Simulation summary

Crystal	Space group	System	Theory	Remark	Result
MgHgO₂	R3̄m	iron at the magnesium position	HSE06	-	transition level above valence band (+1/0) 2.79 eV; transition level below conduction band (+1/0) 0.43 eV
MgBeO₂	Pna2₁	aluminum at the beryllium position	DD-RSH-CAM	-	transition level above valence band (+1/-1) 8.20 eV; transition level below conduction band (+1/-1) 0.50 eV
BaAu2O4	I41/a	N on O's site	r2SCAN with HSE06 band edges	-	zero phonon line (hole capture at charge -1) 2.44 eV; relaxation energy (hole capture at charge -1) 0.28 eV; mean phonon energy (hole capture at charge -1) 49 meV; lower bound on the Huang Rhys factor (hole capture at charge -1) 5.7; classical barrier to nonradiative capture (hole capture at charge -1) 4.15 eV; emission peak if radiative (hole capture at charge -1) 2.16 eV
Sr2GeO4	P21/c	(010) surface, ending in half a plane of Sr over O, from the bulk band edges	r²SCAN	-	ionization energy 4.73 eV
Mg₂ZnSe₂S	Cmc2₁	nickel at the magnesium position	r2SCAN with HSE06 band edges	-	unpaired electrons (charge +1) 3; unpaired electrons (charge 0) 2; unpaired electrons (charge -1) 1
Sr3B2S6	C2/c	La on Sr's site, site 8f at 0.16 0.49 0.59, in the growth that favours it most	r2SCAN with HSE06 band edges	further charges may be stable	formation energy with Fermi level at valence band top (charge +1) -1.15 eV; formation energy with Fermi level at valence band top (charge -1) 4.71 eV
Ag3FeV2O8	C2/c	(11-4) surface, ending in O over O and O, from the bulk band edges	HSE06	-	electron affinity 4.81 eV
Cs4MnAs2S8	P-1	(001) surface, ending in Cs over MnS	r2SCAN+rVV10	-	surface energy 0.30 J/m2
Cs(UO₂)₂(C₂O₄)₂(OH)·H₂O	P2₁/m	-	r²SCAN	-	calculated least direct gap with spin-orbit coupling 2.20 eV
C15 EuPt₂	-	(110) face, Pt-terminated, with EuPt beneath and, on the other side, EuPt-terminated, with Pt beneath	r²SCAN	-	mean surface energy 1.57 J/m²; mean tensile surface stress averaged over directions 1.1 N/m
La₃BiO₆	R3̄	(213̄4) face, LaO₂-terminated, with La beneath, from the bulk band edges	r²SCAN	-	ionization energy 3.71 eV
Pr₂(HPO₃)₃·H₂O	P2₁/c	zirconium at the praseodymium position, 4e site (0.09, 0.21, 0.46)	HSE06	4f levels left out	transition level above valence band (+1/0) 4.95 eV; transition level below conduction band (+1/0) 2.48 eV; transition level above valence band (0/-1) 6.57 eV; transition level below conduction band (0/-1) 0.86 eV